Compound & Space group & Theory & Bulk over shear modulus & Longitudinal sound speed [km/s] & Transverse sound speed [km/s] & Mean sound speed [km/s] & Debye temperature [K] & Minimum lattice thermal conductivity [W/(m K)] \\
\hline
AgSe$_2$Y & P3m1 & r2SCAN+rVV10 & 5.41 & 3.64 & 1.40 & 1.59 & 160 & 0.41 \\
AsGa$_3$Te$_3$ & Cm & r2SCAN+rVV10 & 1.59 & 3.76 & 2.20 & 2.44 & 238 & 0.49 \\